DFT results

Q: What does DFT (r2SCAN) give for an O atom (bonded to 2 In and 1 Ga; to 2 In, 1 Ga and 1 Zn without the defect; 2.95 Å from the defect) at an O vacancy (charge 0; the missing O was bonded to 2 Ga and 1 Zn; nearest metals Ga at 1.1 Å, Zn at 2.1 Å, Ga at 2.8 Å, Ga at 3.0 Å and Ga at 3.2 Å) in InGaZnO4 (amorphous) (remark: such values missed their lab check; a learned potential made the glass)?
A: The ¹⁷O quadrupolar coupling constant C_Q is 3.44 MHz and the EFG asymmetry parameter η is 0.28.